the reaction H2O2* → 2 OH* on Ir(111) precovered with 1.9 (Cp) per nm², 1.61 nm² cell | rev-vdW-DF2 (remark: not checked against measurements; the layer has a lower arrangement that the search missed) | reaction energy for separately adsorbed reactants and products -2.55 eV
decomposition of surface-bound CH3OH to surface-bound CH2OH and H on Rh(111) with 11.9 coadsorbed O atoms per nm², 1.01 nm² of surface per periodic cell | rev-vdW-DF2 (remark: not checked against measurements; the layer rearranges into a higher form than its reference, and a lower one may exist) | reaction energy for separately adsorbed reactants and products 0.80 eV